{"formula": "0.50 ML O/Mo(110) in the (2×1) phase (3-fold hollow sites)", "case": "reaction RuO4 → RuO3* + O*, 1.12 nm² cell", "xc": "RPBE//r²SCAN+rVV10", "remark": "not checked against measurements; other bonds change too", "reaction energy (from the separated reactants to the adsorbed products) [eV]": -4.24}
{"formula": "Si2H6* dissociation to 2 SiH3* on Ir(111) pre-covered with 7.8 Si atoms/nm²", "case": "1.03 nm² cell", "xc": "optB88-vdW//rev-vdW-DF2", "remark": "not checked against measurements", "reaction energy (each species adsorbed separately) [eV]": -1.22}
{"formula": "CH3CH(CH3)N* → CH3C(CH3)N* + H* on Ni/Si-terminated NiSi(111)", "xc": "RPBE//rev-vdW-DF2", "remark": "not checked against measurements", "reaction energy (each species adsorbed separately) [eV]": 0.03}
{"formula": "step in which adsorbed CCHCHCHC and adsorbed O react to give adsorbed CCHCHCC and adsorbed OH on Rh(211)", "xc": "rev-vdW-DF2", "remark": "not checked against measurements", "reaction energy (each species adsorbed separately) [eV]": 0.29}
{"formula": "a-SiO2 (4.1 OH/nm²)", "case": "reaction [C2F3O2]* + Ru(tmm)(CO)3 → [C2F3O2]Ru(tmm)(CO)2* + CO (Ru(tmm)(CO)3 = tricarbonyl(trimethylenemethane)ruthenium) at a full inhibitor layer of CF3COOH (bound by CF3COOH + OH* → C2O2F3* + H2O; 3.4 per nm²), 1.45 nm² cell", "xc": "ωB97M-V//r²SCAN+rVV10", "remark": "not checked against measurements; one patch of a glass that a learned potential made; the slab has a lower form", "reaction energy (from the separated reactants to the adsorbed products) [eV]": 0.59, "reaction energy (from the separated reactants to the separated products) [eV]": 0.90}
{"formula": "reaction Ru(acac)3* + O* → Ru(acac)2* + CH3C(O)2CHC(CH3)O* on Ru(10-11)", "case": "acac: acetylacetonate", "xc": "RPBE//rev-vdW-DF2", "remark": "this method puts whole depositions too far uphill; close to its periodic image, so may depend on the cell's size", "reaction energy (each species adsorbed separately) [eV]": 0.49}
{"formula": "the reaction (EtCp)* → cyclo[C(CHCH3)CHCHCHCH]* + H* on Si-terminated IrSi(011) (axes b < a < c)", "xc": "optB88-vdW//rev-vdW-DF2", "remark": "not checked against measurements", "reaction energy (each species adsorbed separately) [eV]": -0.06}
{"formula": "hydrogenated amorphous silicon, with 10% H (modelled as H12Si108)", "case": "reaction Si-H + H2O → Si-OH + H2 of one molecule with one Si-H bond, at one 1.5 Å bond picked for a low product, with the attacked Si bonded to 1 H and 3 Si, and the leaving H to 1 Si", "xc": "rev-vdW-DF2 on r²SCAN+rVV10 geometries", "remark": "the same calculation in r2SCAN+rVV10 missed its lab check on reaction energies; a learned potential made the glass; some cells of the glass have a lower form", "reaction energy (from the free gas and the empty glass, with the by-product removed to the gas, negative if favourable) [eV]": -0.67}
{"formula": "hydroxylated m-ZrO2(-111) with 4.5 bridging OH/nm²", "case": "reaction O-[C3H9Si]* + MoO2Cl2 → O-MoO2Cl* + [C3H9Si]Cl at a full inhibitor layer of (dimethylamino)trimethylsilane (bound by SiMe3(NMe2) + H* → SiC3H9* + C2H7N; 3.0 per nm²), 1.33 nm² cell", "xc": "r²SCAN+rVV10", "remark": "not checked against measurements", "reaction energy (from the separated reactants to the adsorbed products) [eV]": -1.07, "reaction energy (from the separated reactants to the separated products) [eV]": -0.83}
{"formula": "otherwise clean Si(001)-2×1", "case": "reaction GeH2* → GeH* + H* (decomposition of an adsorbed fragment; the group's H moves to a surface Si atom that is bonded to its site) bridging neighbouring atoms of two dimers in one row (Si and Si), 2.36 nm² cell", "xc": "r²SCAN+rVV10", "remark": "not checked against measurements", "reaction energy (to the product, at the best site found) [eV]": -0.74}
{"formula": "*CHC(CF3)O → *CHC(CF2)O + *F over Cu(111)", "xc": "RPBE//rev-vdW-DF2", "remark": "not checked against measurements", "reaction energy (each species adsorbed separately) [eV]": 1.05}
{"formula": "a-Si3N4 with 4.3 NH2/nm² and 4.3 NH/nm²", "case": "reaction N-H* + Hf(NO3)4 → N-Hf(NO3)3* + HNO3, 1.16 nm² cell", "xc": "ωB97M-V//r²SCAN+rVV10", "remark": "not checked against measurements; its edge-sharing tetrahedra may be unusually reactive; one patch of a glass that a learned potential made; the slab has a lower form", "reaction energy (from the separated reactants to the adsorbed products) [eV]": -0.91, "reaction energy (from the separated reactants to the separated products) [eV]": -0.38, "desorption energy of the gaseous product [eV]": 0.53}
{"formula": "a-Al2O3 (7.2 OH/nm²)", "case": "reaction PH3 → PH2* + H* (with the H going to the surface's O), 1.11 nm² cell", "xc": "rev-vdW-DF2//r²SCAN+rVV10", "remark": "not checked against measurements; one patch of a glass that a learned potential made; other bonds change too; the slab has a lower form", "reaction energy (from the separated reactants to the adsorbed products) [eV]": 0.12}
{"formula": "the reaction CH3N* → CH2N* + H* on Al/Ir-terminated IrAl(110)", "xc": "optB88-vdW//rev-vdW-DF2", "remark": "not checked against measurements", "reaction energy (each species adsorbed separately) [eV]": -0.17}
{"formula": "SiH2OH* → SiHOH* + H* on the Si-terminated (10-11) surface of hexagonal MoSi2", "xc": "optB88-vdW//rev-vdW-DF2", "remark": "not checked against measurements; the surface itself rearranges", "reaction energy (each species adsorbed separately) [eV]": -0.37}
{"formula": "hydroxylated wurtzite ZnO(0001) surface with a bridging OH density of 5.6 nm⁻²", "case": "reaction O-H* + O-GaEt2* → (O)2GaEt* + C2H6 (later ligand exchange; following O-H* + GaEt3 → O-GaEt2* + C2H6; the grafted Ga is bonded to one O and one OH of the surface), 1.08 nm² cell", "xc": "rev-vdW-DF2//r²SCAN+rVV10", "remark": "not checked against measurements; the polar slab has an unscreened field", "reaction energy (to the separated products, at the best site found) [eV]": 0.45}